cubic OsSi(110)/trigonal SiO$_{2}$(01-11) interface by r2SCAN+rVV10 → work of separation W$_{sep}$ 1.41 J m-2, shortest interatomic distance across the interface 1.67 Å, interfacial dipole 0.530 eV
body-centered cubic Li(100)/cubic TiN(100) interface by r2SCAN+rVV10 → work of separation W$_{sep}$ 1.45 J m-2, shortest interatomic distance across the interface 1.94 Å, ΔΦ (Li relative to TiN) 0.244 eV
ZrSSe on PtSeTe by r2SCAN+rVV10 with HSE06 band edges (remark: unreliable, as it has next to no gap; this method failed a lab check: barrier for holes) → valence band offset (PtSeTe relative to ZrSSe) 1.21 eV
rhombohedral GaBO$_{3}$(10-14)/cubic SrTiO$_{3}$(110) interface by r2SCAN+rVV10 → work of separation W$_{sep}$ 1.59 J m-2, shortest interatomic distance across the interface 1.43 Å, interfacial dipole 1.25 eV
tetragonal SrMoO$_{4}$(112)/tetragonal CdAs$_{2}$(100) interface by r2SCAN+rVV10 → work of separation W$_{sep}$ 0.599 J m-2, shortest interatomic distance across the interface 2.20 Å, interfacial dipole -0.255 eV
orthorhombic InS(010)/tetragonal BPO$_{4}$(100) interface by r2SCAN+rVV10 → work of separation W$_{sep}$ 0.310 J m-2, shortest interatomic distance across the interface 2.04 Å, interfacial dipole 0.253 eV
monolayer PtSSe stacked on monolayer HgI$_{2}$ by r2SCAN+rVV10 with HSE06 band edges → conduction band offset (PtSSe relative to HgI$_{2}$) -0.00626 eV
tetragonal SnO(001)/cubic ZnS(100) interface by r2SCAN+rVV10 → work of separation W$_{sep}$ 0.567 J m-2, shortest interatomic distance across the interface 2.86 Å, interfacial dipole -0.972 eV
tetragonal TeO$_{2}$(101)/hexagonal WSe$_{2}$(0001) interface by r2SCAN+rVV10 → work of separation W$_{sep}$ 0.274 J m-2, shortest interatomic distance across the interface 3.32 Å, interfacial dipole 0.0504 eV
orthorhombic FeAl$_{6}$(001)/orthorhombic Y$_{3}$TaO$_{7}$(110) by r2SCAN+rVV10 with HSE06 band edges (remark: this method failed a lab check: a barrier's change between two metals on one substrate) → Schottky barrier Φ$_{n}$ 0.554 eV, Schottky barrier Φ$_{p}$ 4.51 eV
monolayer MgBr$_{2}$ stacked on monolayer WTeSe by r2SCAN+rVV10 with HSE06 band edges → conduction band offset (MgBr$_{2}$ relative to WTeSe) 1.74 eV
Nb$_{2}$O$_{5}$(110) (B-type pentoxide structure) with a Re(0001) overlayer by r2SCAN+rVV10 → interfacial distance 1.25 Å
cubic Rb$_{2}$O(100)/tetragonal MgF$_{2}$(100) stack, lattice match 3 by r2SCAN+rVV10 with HSE06 band edges → valence band offset (Rb$_{2}$O relative to MgF$_{2}$) 8.23 eV, conduction band offset (Rb$_{2}$O relative to MgF$_{2}$) 1.35 eV
rhombohedral Fe$_{3}$Co$_{2}$Al$_{3}$ [R3m] by r²SCAN → modulus of elasticity in shear 84 GPa, E 216 GPa
monolayer ZrSe$_{2}$ stacked on monolayer InSe by HSE06 with r2SCAN's spin-orbit shift → calculated band gap E$_{g}$ of InSe 2.39 eV, calculated band gap E$_{g}$ of ZrSe$_{2}$ 1.08 eV
stack of two AgTe monolayers by r2SCAN+rVV10 (remark: this method failed a lab check: work of separation) → ideal work of separation 0.375 J m-2
hexagonal Sc$_{2}$O$_{2}$S(0001)/chalcopyrite AgInTe$_{2}$(110) interface by r2SCAN+rVV10 → work of separation W$_{sep}$ 0.213 J m-2, shortest interatomic distance across the interface 2.23 Å, interfacial dipole -0.409 eV
cubic CdSe(110)/cubic HfO$_{2}$(110) interface, lattice match 2 by r2SCAN+rVV10 → work of separation W$_{sep}$ 0.690 J m-2, shortest interatomic distance across the interface 2.23 Å, interfacial dipole 1.44 eV
P213 ZrOS(110) on F-43m ZnSe(110) by r2SCAN+rVV10 → work of separation W$_{sep}$ 1.10 J m-2, shortest interatomic distance across the interface 2.39 Å, interfacial dipole -0.412 eV
β-Al$_{0.25}$In$_{0.25}$Ga$_{1.5}$O$_{3}$–β-Al$_{0.75}$In$_{0.5}$Ga$_{0.75}$O$_{3}$ heterointerface on β-Al$_{0.25}$In$_{0.25}$Ga$_{1.5}$O$_{3}$(010) by a dielectric-dependent hybrid + spin-orbit coupling → conduction band offset (β-Al$_{0.75}$In$_{0.5}$Ga$_{0.75}$O$_{3}$ relative to β-Al$_{0.25}$In$_{0.25}$Ga$_{1.5}$O$_{3}$) 0.0111 eV, calculated band gap E$_{g}$ of β-Al$_{0.25}$In$_{0.25}$Ga$_{1.5}$O$_{3}$ 4.94 eV, calculated band gap E$_{g}$ of β-Al$_{0.75}$In$_{0.5}$Ga$_{0.75}$O$_{3}$ 4.96 eV
face-centered cubic Au(111)/tetragonal CaMoO$_{4}$(101) interface, lattice match 2 by r2SCAN+rVV10 → shortest interatomic distance across the interface 2.52 Å, interfacial dipole 0.831 eV
monolayer GaS stacked on monolayer PtSeTe by r2SCAN+rVV10 with HSE06 band edges → conduction band offset (GaS relative to PtSeTe) 0.169 eV
hexagonal C(0001)/emplectite BiCuS$_{2}$(001) interface by r2SCAN+rVV10 (remark: this method failed a lab check: work of separation) → work of separation W$_{sep}$ 0.302 J m-2
cubic AuAs$_{2}$ [Pa-3], partner: MgO(001) by r²SCAN → r²SCAN work of adhesion W$_{ad}$ with MgO(001) 0.19 J m-2
L12 ThRh$_{3}$(111)/hexagonal MoC(11-20) interface by r2SCAN+rVV10 → work of separation W$_{sep}$ 4.86 J m-2, shortest interatomic distance across the interface 2.17 Å, ΔΦ (ThRh$_{3}$ relative to MoC) -0.405 eV
R-3m As(0001) on P63/mmc WS2(0001) by r2SCAN+rVV10 → shortest interatomic distance across the interface 3.54 Å, interfacial dipole -0.0620 eV
2H-copper aluminum oxide [P6$_{3}$/mmc] by an optimally tuned hybrid with spin-orbit coupling → calculated band gap E$_{g}$ 4.06 eV
bct In(110)/monoclinic In$_{2}$Ge$_{2}$O$_{7}$(010) by r2SCAN+rVV10 with HSE06 band edges (remark: this method failed a lab check: a barrier's change between two metals on one substrate) → Schottky barrier Φ$_{n}$ 0.212 eV, Schottky barrier Φ$_{p}$ 3.67 eV
cubic MgSe$_{2}$(110)/monoclinic HfS$_{3}$(001) interface by r2SCAN+rVV10 → work of separation W$_{sep}$ 0.270 J m-2, shortest interatomic distance across the interface 3.07 Å, interfacial dipole 0.256 eV
B3 BeTe(110)/orthorhombic LaInO$_{3}$(100) interface by r2SCAN+rVV10 → work of separation W$_{sep}$ 1.77 J m-2, shortest interatomic distance across the interface 1.48 Å, interfacial dipole 0.744 eV
orthorhombic Pd$_{7}$Se$_{4}$(010)/hexagonal BN(0001) interface by r2SCAN+rVV10 → shortest interatomic distance across the interface 2.39 Å, interfacial dipole 0.723 eV
hexagonal BN(0001)/tetragonal TeO$_{2}$(101) interface by r2SCAN+rVV10 → work of separation W$_{sep}$ 0.310 J m-2, shortest interatomic distance across the interface 3.09 Å, interfacial dipole -0.207 eV